{"compound": "the reaction Ru(dmbd)(CO)3* → Ru(CH3C(CH2)C(CH2)CH2)(CO)3* + H* on Ru(10-15) precovered with 1.2 dmbd per nm²", "system": "1.69 nm² cell, dmbd: 2,3-dimethylbutadiene", "method": "harmonic transition-state theory on optB88-vdW//rev-vdW-DF2", "remark": "the same calculation in rev-vdW-DF2 missed its lab check on clean surfaces' barriers; an adsorbed state may be short-lived; may be too fast, as any rise to the separated fragments isn't counted", "base-10 logarithm of the forward reaction rate constant in s⁻¹ at 200 °C": 1.0, "base-10 logarithm of the forward reaction rate constant in s⁻¹ at 300 °C": 2.7, "base-10 logarithm of the forward reaction rate constant in s⁻¹ at 400 °C": 3.9}
{"compound": "reaction Ir(hfac)(CO)2* → Ir(CO)2* + hfac* on Ir(111) precovered with 6.2 CH3 per nm²", "system": "1.61 nm² cell, hfac: hexafluoroacetylacetonate", "method": "harmonic transition-state theory on r2SCAN+rVV10//rev-vdW-DF2", "remark": "the same calculation in rev-vdW-DF2 missed its lab check on clean surfaces' barriers; the barrier may be too high, as the path starts above the reactants' lowest state; may be too fast, as any rise to the separated fragments isn't counted", "base-10 logarithm of the forward reaction rate constant in s⁻¹ at 200 °C": -7.0, "base-10 logarithm of the forward reaction rate constant in s⁻¹ at 300 °C": -3.5, "base-10 logarithm of the forward reaction rate constant in s⁻¹ at 400 °C": -1.1, "decadic logarithm of the reactive sticking coefficient at 300 °C in the absence of blocking by the layer": -2.0}
{"compound": "the reaction cyclo[C(O)CCH2CHCHCCHCH]* + O* → cyclo[C(O)CCHCHCHCCHCH]* + OH* on Rh(100)", "method": "harmonic transition-state theory on r2SCAN+rVV10//rev-vdW-DF2", "remark": "the same calculation in rev-vdW-DF2 missed its lab check on barriers", "log10 of the forward rate constant in s⁻¹ at 200 °C, per site at unit coverages": 2.0, "log10 of the forward rate constant in s⁻¹ at 300 °C, per site at unit coverages": 3.9, "log10 of the forward rate constant in s⁻¹ at 400 °C, per site at unit coverages": 5.3, "log10 of the reverse reaction rate per site in s⁻¹ at unit coverages and 300 °C": 2.9}
{"compound": "the reaction Mo(CH2CHCH2)Cp(CO)2* → Mo(CH2CCH2)Cp(CO)2* + H* on Mo(321) precovered with 10.8 NH per nm²", "system": "1.67 nm² cell", "method": "harmonic transition-state theory on RPBE//rev-vdW-DF2", "remark": "an adsorbed state may be short-lived; it may split as it lands; may be too fast, as any rise to the separated fragments isn't counted; the reactant is unbound in this method, so this means little", "base-10 logarithm of the forward reaction rate constant in s⁻¹ at 200 °C": -2.5, "base-10 logarithm of the forward reaction rate constant in s⁻¹ at 300 °C": 0.1, "base-10 logarithm of the forward reaction rate constant in s⁻¹ at 400 °C": 1.9}